| formula | symmetry | method | calculated band gap E_g [eV] |
|---|---|---|---|
| half-Heusler MgPtSn | - | r2SCAN | 0.00 |
| Hf7O8N4 | P-1 | HSE06 | 3.94 |
| Li8Th3ZrTe12 | P2 | r2SCAN | 1.29 |
| Ti3O3N2 | Cmc21 | HSE06 | 2.80 |